DFT results

## (3-1-24)-oriented HfY13Ge7Se7 surface (R3, #146)
the study of adsorption in HSE06+D4 (starting from r2SCAN's structures) results
remark: on one of two sides that nearly tie
hydrogen adsorption energy E_ads at the HSE06-D4 level: -0.21 eV